Calculated properties

## rhombohedral GaMg3La4 (R-3m, #166), at 1 gigapascals
GGA-PBEsol results
remark: without LO-TO splitting
highest zone-center phonon: 216 cm⁻¹

## pyrochlore Ti2Lu2O7
GGA-PBEsol results
remark: without LO-TO splitting
highest zone-center phonon: 786 cm⁻¹